r2SCAN + a Boltzmann size-effect model predicts that SrNi3Ge2 [P63/mmc, No. 194] ((10-11) single crystal, transport along [-12-10], fully diffuse surface scattering (p = 0)) (remark: not checked against measurements; its bulk resistivity comes from a calculation that missed its lab check) has a 295 K resistivity of a square nanowire, 5 nm × 5 nm cross-section of 21.8 μΩ·cm, a 295 K resistivity of a square nanowire, 10 nm × 10 nm cross-section of 15.1 μΩ·cm and a 295 K resistivity of a square nanowire, 20 nm × 20 nm cross-section of 11.6 μΩ·cm.

r2SCAN + a Boltzmann size-effect model predicts that B2 RhAl [Pm-3m] ((110) top surface, current in that plane and perpendicular to [001], single crystal with fully diffuse surfaces) (remark: not checked against measurements; its bulk resistivity comes from a calculation that missed its lab check) has a 295 K resistivity of a square nanowire, 5 nm × 5 nm cross-section of 41.7 μΩ·cm, a 295 K resistivity of a square nanowire, 10 nm × 10 nm cross-section of 23.9 μΩ·cm and a 295 K resistivity of a square nanowire, 20 nm × 20 nm cross-section of 14.4 μΩ·cm.

r2SCAN + a Boltzmann size-effect model predicts that Al2NiSc [Cmcm, No. 63] ((110) single crystal, transport along [1-10], fully diffuse surface scattering (p = 0)) (remark: not checked against measurements; its bulk resistivity comes from a calculation that missed its lab check) has a 295 K resistivity of a square nanowire, 5 nm × 5 nm cross-section of 46.3 μΩ·cm, a 295 K resistivity of a square nanowire, 10 nm × 10 nm cross-section of 32.9 μΩ·cm and a 295 K resistivity of a square nanowire, 20 nm × 20 nm cross-section of 26.0 μΩ·cm.

RPBE + a Boltzmann size-effect model gives Pt7Cu [Fm-3m, No. 225] (monocrystalline, zero surface specularity, mean over crystallographic orientations) (remark: not checked against measurements; its bulk resistivity comes from a calculation that missed its lab check) a 295 K resistivity of a square nanowire, 5 nm × 5 nm cross-section of 21.1 μΩ·cm, a 295 K resistivity of a square nanowire, 10 nm × 10 nm cross-section of 15.6 μΩ·cm, a 295 K resistivity of a square nanowire, 20 nm × 20 nm cross-section of 12.8 μΩ·cm and a 295 K resistivity of a square nanowire, 50 nm × 50 nm cross-section of 11.2 μΩ·cm.